| Compound | Case | Theory | Remark | Segregation energy from the film's middle (negative if favorable) [eV per Sr] |
|---|---|---|---|---|
| unsupported 6-cation-layer slab model of the rutile (P42/mnm) TiO₂ (110) surface | 2×1 lateral cell (38 Å²), no adsorbates, 1 substitutional Sr at Ti sites and 1 V_O, dopants in the subsurface cation layer | PBEsol on r2SCAN+rVV10 geometries | the same calculation in r2SCAN+rVV10 missed its lab check | -0.319 |
| freestanding (111)-oriented monoclinic Hf₀.₅Zr₀.₅O₂ (P21/c) thin film with a thickness of 6 cation layers | Hf–Zr alternating planes, no adsorbates, 1 Sr_Hf + 1 V_O / 49 Å², dopants in cation layer 2 counted from the surface | LDA on r2SCAN+rVV10 geometries | the same calculation in r2SCAN+rVV10 missed its lab check | -1.185 |